Calculated properties

Calculations on a vacancy of O in monoclinic ZrO2 (P21/c) (on the O site with 3 Zr neighbours at a mean 2.09 Å, net spin 0 μB at charge +2 and 1 μB at charge +1) with DD-r2SCAN (remark: such values missed their lab check) yield a vertical PL energy, conduction band electron captured by the defect at q = +2 of 0.86 eV and a vertical photoionization energy for electron emission from charge state +1 of 3.18 eV.
Calculations on Si_Ga at the (111) intrinsic stacking fault in GaP (gallium(III) phosphide) (F-43m, No. 216) (in the q = +1 charge state) with PBEsol on rescaled r2SCAN geometries (VASP) (remark: not checked against measurements; uncertain by about 0.005 eV from the potential step across the fault) yield a dopant segregation energy at the site closest to the fault plane, taken from the side of the polar fault with the lower dopant energy, negative values meaning segregation is favored of 0.000 eV and a minimum segregation energy over sites near the planar fault, for the side of the polar fault on which the defect has the lower energy, negative if bound to the fault of -0.011 eV.
With DFT-PBEsol, we obtain for Mg and Si co-doped wurtzite GaN (4.17% and 4.17% of cation sites, respectively) (zero external stress, random alloy modelled by one Ga44Mg2Si2N48 SQS) (remark: not checked against measurements) a thickness coupling coefficient kt² of 1.6 %.
Calculations on the reaction H* + H* → H2(g) (recombinative desorption) at neighbouring atoms of two dimers in one row (Si-H and Si-H) on otherwise clean Si(001)-2×1, strained by +1.5% in its plane (2.44 nm² cell) with RPBE//r2SCAN+rVV10 (remark: not checked against measurements; a bare dimer is flat rather than buckled in some state; on this stretched face a flat dimer may be lower) yield a ΔE_rxn (separated products) of 1.46 eV, a ΔEr to the adsorbed product state, prior to desorption of 1.86 eV and an E_des (product) of -0.40 eV.
Calculations on the electron-induced dipolar dissociation of gaseous Co(CO)(NO) into Co(CO)⁺ and NO⁻ with r2SCAN-D4//ωB97X-D3(BJ) (remark: not checked against measurements) yield a thermochemical onset at 0 K of 9.58 eV.
With r2SCAN+rVV10, we obtain for the band of the Si-Cl stretch of Cl bonded to Si (one mode per cell) at the reacting site before the step Cl* + H* → HCl(g) (with both atoms from the first of two neighbouring top atoms that aren't dimerised (SiH-Cl and SiH-H); each site atom also has an outer H) on otherwise H-covered Ge(001)-2×1, with its top layer of Si (cell covering 2.6 square nanometres) (remark: not checked against measurements; this method's intensities are noisy on Si and Ge, and weak ones by twofold or more) an IR intensity per cell with the field normal to the surface of 25 km/mol.
Calculations on heavily germanium-doped GaN (P63mc, 2.78% of the nitrogen replaced, 1.2×10²¹ dopant atoms/cm³) (without spin-orbit coupling, periodic arrangement of neutral dopant atoms, undoped bulk r2SCAN cell dimensions) with LAK on r2SCAN geometries (remark: not checked against measurements) yield a conduction-band shift ΔEc relative to the undoped crystal, aligned at the host cores of 0.098 eV, a remaining spectral weight at the bottom of the conduction band of 93 %, a fraction of the conduction band edge state on germanium of 1.0 % and a minority-minus-majority spin splitting of the conduction band minimum (CBM) of 0.017 eV.
Calculations on one impact of a neutral 14.3 eV Xe atom on pristine Pt(111) (θi = 45° from the normal, impact parameters b1 = 1.84 Å and b2 = 1.91 Å (both top-layer Pt), Ts = 0 K, depth = 0 at the topmost host atom, negative above) with r2SCAN molecular dynamics (remark: one trajectory, not a mean) yield an E_kin of the projectile at 1.3 fs of 14.36 eV, an E_kin of the projectile at 16.5 fs of 14.40 eV, an E_kin of the projectile at 30.6 fs of 14.41 eV, an E_kin of the projectile at 44.8 fs of 14.28 eV, an E_kin of the projectile at 59 fs of 13.78 eV and an E_kin of the projectile at 73.8 fs of 11.88 eV.
With HSE06 on r2SCAN geometries, we obtain for an O atom (bonded to 2 Ga and 1 Zn; 3.13 Å from the defect) at an O vacancy holding one H (charge -1; as H on metal; the missing O was bonded to 2 In and 1 Ga; nearest metals Ga at 1.8 Å, In at 1.8 Å, In at 2.0 Å, Ga at 3.2 Å and Ga at 3.2 Å) in amorphous InGaZnO_x (In/Ga/Zn molar ratio 1/3/2) (remark: such values missed their lab check; a learned potential made the glass; it may ionize in a larger cell; metals trap two of the electrons, and in HSE06 such forms are almost never as stable as charge +1) a C_Q(¹⁷O) of 4.99 MHz.
Calculations on a pair made of a native carbon interstitial and a native carbon interstitial in C (carbon) (Fd-3m, No. 227) (charge -1, spin 1/2, about C1 symmetry, nucleus: C with 4 C at 1.55 to 1.56 Å, 4.39 Å from the atom with the most spin) with DD-PBE0 on HSE06 geometries yield a carbon-13 contact hyperfine coupling of 29.4 MHz, a dipolar part of the ¹³C hyperfine interaction, (A∥ − A_iso)/2 of 1.66 MHz and a spin-up minus spin-down electron count in the atom's Voronoi cell of 0.016 electrons.
With RPBE//rev-vdW-DF2, we obtain for the loss of one F atom from adsorbed AlHF to the Al/Ni-terminated NiAl(110) surface, leaving AlH* and F* (remark: the top lies below the separated reactants or products) a forward barrier Ea,fwd, referenced to the adsorbed reactant of 0.83 eV.
With ωB97M(2)//PBE0-D3(BJ), we obtain for the gas-phase reaction W(NtBu)2H(NMe2) → W(NtBu)2 + HNMe2 (remark: not checked against measurements) an enthalpy of reaction at 298 K of 332.6 kJ mol⁻¹.
Calculations on the F dopant at the O site of amorphous Ga-Zn-O with cation ratio Ga:Zn = 1:2 (EF at CBM, vs. ½F2 and ½O2, original O-site coordination: 1 Ga (1.92 Å) + 3 Zn (1.96, 1.99, 2.09 Å)) with DD-PBE0 (remark: a learned potential made the glass; not checked against measurements; one site in one model; the ion has left its site, so it's more like an interstitial near a neutral vacancy; includes a lasting rearrangement of the glass) yield a defect formation energy E^f[X^q] for q = -1 of -0.95 eV.
With r2SCAN+rVV10//rev-vdW-DF2, we obtain for the surface reaction SiF3N(CH3)2_ads → N(CH3)2_ads + SiF3_ads on tetragonal MoSi2(112), Si termination (remark: not checked against measurements) a reaction energy at infinite separation of the adsorbed species of -0.52 eV.
Calculations on the decomposition of surface-bound CH2C(C)C(C)CH2 to 2 surface-bound CH2CC fragments on the Ru(10-15) facet with rev-vdW-DF2 yield a breaking C–C bond length in the transition state of 1.98 Å, a magnitude of the imaginary vibrational wavenumber at the saddle point, slab kept rigid of 512 1/cm, a q_Bader(ads) at the TS of -1.38 e and a ΔE_ZPE‡ for the forward reaction of -0.07 eV.
Calculations on a rutile TiO2 supercell (8 formula units) with 1 Ge substituting for Ti (commensurately strained (110) film on IrO2, single Cm domain at 0 K, indexed on the ideal rutile cell with a ≤ b, fixed-strain boundary conditions) with DFT-PBEsol (remark: the same calculation in r2SCAN+rVV10 missed its lab check; for one orientation of the dopants; the cell is polar, so this may be a frozen ferroelectric's response; undoped rutile TiO2 comes out much too soft) yield a secant permittivity along the film normal between ±1 MV/cm of 113, an out-of-plane ΔP at 1 MV/cm (stiffer polarity) of 8.96 μC cm⁻² and an out-of-plane energy storage density at 1 MV/cm (stiffer polarity) of 4.40 J/cm³.
With DFT (r2SCAN), we obtain for a Zn atom (bonded to 4 O; 2.84 Å from the defect) at interstitial H (charge -1; as a hydroxyl; nearest metals In at 2.6 Å, In at 2.7 Å, In at 2.7 Å, Zn at 2.8 Å and Ga at 2.9 Å) in amorphous InGaZnO_x (In/Ga/Zn molar ratio 5/1/6) (remark: not checked against measurements; a learned potential made the glass; metals trap two of the electrons, and in HSE06 such forms are almost never as stable as charge +1; includes a lasting rearrangement of the glass; without the cell's charged background, about 0.2 eV higher per unit of positive charge; with the core hole its sign may differ) an initial-state Zn 1s core-level shift (CLS) from the mean Zn binding energy in the defect-free film of 0.88 eV and an initial-state ΔBE(Zn 1s) vs. the same atom without the defect of 0.94 eV.
With hybrid DFT (HSE06), we obtain for substitutional Mg on the Mo site in freestanding 2H-MoTe2 monolayer (remark: a lower bound, as the guest's own compounds aren't counted; not checked against measurements) an E_form (neutral, Mo-rich, hcp Mg reservoir) of 2.31 eV and an E_form (neutral, Te-rich, hcp Mg reservoir) of 1.31 eV.
With rev-vdW-DF2, we obtain for the reaction CHCC* → CH* + C2* on Co/Si-terminated CoSi(100) a breaking C–C bond length in the transition state of 2.05 Å, a magnitude of the imaginary vibrational wavenumber at the saddle point, slab kept rigid of 517 1/cm, a q_Bader(ads) at the TS of -2.71 e and a ΔE_ZPE‡ for the forward reaction of -0.08 eV.
Calculations on the aqueous cleavage of the Si-O bond of Si(OH)2F-OSi(OH)3 (a cluster model of SiO2) by HF2⁻ (3 further explicit waters, etchant at 1 mol/L, associative path) with DLPNO-CCSD(T)/CBS//B3LYP-D4 plus ωB97M-V/SMD solvation (remark: this method missed its lab check) yield a relative Gibbs energy of the pre-reactive complex (25 °C, separated reactants as zero) of 5.4 kJ mol⁻¹, a Gibbs free energy of the first transition state (Si-F bond formation and H transfer) relative to the separated reactants at 25 °C of 28.0 kJ mol⁻¹, a G(first intermediate, adduct) − G(separated reactants) at 25 °C of 2.1 kJ mol⁻¹, a Gibbs free energy change from the separated reactants to the second intermediate, an adduct, at 25 °C of 26.0 kJ mol⁻¹, a Gibbs free energy change from the isolated reactants to transition state 3 (silicon–oxygen bond scission) at 25 °C of 37.5 kJ mol⁻¹ and a product-complex free energy at 25 °C, referenced to the free reactants of -16.6 kJ mol⁻¹.
Calculations on the reaction Al(EtCp)Cl* → AlCl* + (EtCp)* on Al/Co-terminated CoAl(110) with harmonic transition-state theory on RPBE//rev-vdW-DF2 yield a decadic logarithm of the forward rate coefficient in s⁻¹ at 200 °C of 7.8, a decadic logarithm of the forward rate coefficient in s⁻¹ at 300 °C of 8.8, a decadic logarithm of the forward rate coefficient in s⁻¹ at 400 °C of 9.5 and a log10(k_rev/s⁻¹) at 300 °C, per site at unit coverages of 6.9.
With r2SCAN+rVV10, we obtain for a free-standing (11-20) film of 2 cation layers cut from α (corundum, R-3c) Al2O3 (indexed on a 4.8 × 4.8 × 13.0 Å cell, bare) (remark: not checked against measurements; it may have no barrier to the lower form; only metastable; the k-mesh can miss a band edge) an energy from the valence band maximum to the vacuum level (average of both surfaces) of 6.99 eV, a depth of the conduction band minimum below the vacuum level, averaged over both faces of 3.35 eV and a calculated Eg (counting any surface states) of 3.63 eV.
With r2SCAN+rVV10 with HSE06 band edges, we obtain for a germanium-for-phosphorus substitution in zinc-blende indium(III) phosphide (F-43m, No. 216) (Δμi = 0 for all elements, relative to the elemental phases) (remark: not checked against measurements) a defect formation energy E^f for a mid-gap Fermi level of 1.53 eV and a lowest-formation-energy charge state at midgap of -1 e.
With r2SCAN+rVV10, we obtain for the reaction Ru(tmm)(CO)3 → C7H5O3Ru* + H* (by C-H scission; Ru(tmm)(CO)3 = tricarbonyl(trimethylenemethane)ruthenium) at a full inhibitor layer of acetylacetone (enol) (bound by Hacac → C5H7O2* + ½ H2; 2.7 per nm²), less one molecule per cell, on pristine W(110) (cell footprint 1.48 nm²) a transition-state C–H distance (reacting atoms) of 1.49 Å, a transition-state H–W distance (reacting atoms) of 2.67 Å and a transition-state C–W distance (reacting atoms) of 2.41 Å.
With optB88-vdW//r2SCAN+rVV10, we obtain for the reaction MoO2Br2 → MoO2Br* + Br* on pristine Co(0001) (cell footprint 0.84 nm²) (remark: r2SCAN+rVV10 missed its lab check on barriers; the adsorbed molecule has a nearly broken bond) an energy barrier with respect to the adsorbed state of -0.14 eV.
Calculations on the reaction Al(CH3)2F* → Al(CH3)F* + CH3* on Al-terminated γ-TiAl(110) with r2SCAN+rVV10//rev-vdW-DF2 (remark: this method puts whole depositions too far uphill; the slab's lower magnetic state isn't used) yield a reaction energy at infinite separation of the adsorbed species of 0.12 eV.
With transition-state theory on rev-vdW-DF2//r2SCAN+rVV10, we obtain for the reaction [C4H9S]* + Ru(EtCp)2 → EtCp* + [C4H9S]Ru(EtCp) (Ru(EtCp)2 = bis(ethylcyclopentadienyl)ruthenium) at a full inhibitor layer of butanethiol (bound by BuSH + OH* → C4H9S* + H2O; 2.7 per nm²) on amorphous TiO2 with 4.1×10¹⁴ OH/cm² (lateral cell area 1.46 nm², under 10 Pa of gas) (remark: not checked against measurements; from a constrained structure, not a true saddle; one patch of a glass that a learned potential made; the constraint may raise the top; the products lie above the transition state; with estimated vibrations) an activation energy for reaction out of the adsorbed state from the Arrhenius equation at 250 °C of 2.06 eV, a log10 of the forward rate constant from the adsorbed state (s⁻¹) at 250 °C of -7.2 and a lg of the reactive collision probability at the surface at 250 °C of -18.7.
With TASK on r2SCAN geometries, we obtain for Si3Ge (P-4m2) with As on 4.17% of the Si sites (1.5×10²¹ cm⁻³) (ordered alloy, periodic array of neutral dopants, site beside 2 Si and 2 Ge, at the undoped r2SCAN lattice, site symmetry mm2, no spin-orbit coupling) (remark: the same calculation in HSE06 missed its lab check; another form is close in energy, and other methods may prefer it; the sampled k-points may miss some valleys) a Fermi level position above the VBM of 1.322 eV, a m*_opt (electrons) of 0.474 m_e and an unscreened Drude plasma energy of 2.09 eV.
With PBE0-D3(BJ)//ωB97X-D3(BJ), we obtain for the gas-phase reaction Al(CH3CH(CH3)O)(CH3)2 + SiF(OH)(OSiH3)2 → Al(OSiF(OSiH3)2)(CH3)2 + CH3CH(CH3)OH (second reactant: a molecular model of a silanol beside a fluoride; surface modeled: silica) (remark: not checked against measurements; the pair has a much lower bound form, so the molecule may stay on the site instead; the new group bends back onto the metal, which a surface may not allow) a ΔH_rxn at 298 K of -36.0 kJ mol⁻¹.
With r2SCAN ΔSCF, we obtain for an O atom (neighbours Ga at 1.84 Å (which has 4 O), Ga at 1.86 Å (4 O), In at 2.19 Å (5 O)) in a-InGaZnO4 (cooling rate 3 K/ps) (defect-free quenched configuration #2) (remark: not checked against measurements; a learned potential made the glass) an O 1s binding energy relative to the average for oxygen in the defect-free film of 0.39 eV.
Calculations on a Si atom (in SiH; bonded to H, and to 2 Ru of the surface) of reacted SiH3Cl (split into SiH (on Ru), 2 × H (on Ru) and Cl (on Al and Ru)) on bare, unpassivated (110) RuAl (adsorbed at an areal density of 1.00/nm²) with RPBE ΔSCF on r2SCAN+rVV10 geometries (remark: its lab check passed, but had no case like this; other products may be lower) yield a Si 2p3/2 binding energy (referenced to the Fermi level, calibrated to one measured line) of 99.24 eV.
With DFT (r2SCAN), we obtain for InGaZnO4 (R3m) with Nb on 11.1% of the In sites (1.4×10²¹ cm⁻³) (crystal with Ga and Zn in separate layers, periodic array of neutral dopants, at the undoped r2SCAN lattice, site symmetry m, no spin-orbit coupling) (remark: not checked against measurements; another form is close in energy, and other methods may prefer it; the mass is rough, as the band is strongly mixed) a Fermi velocity relative to that of the undoped band, corrected for supercell zone folding of 0.79.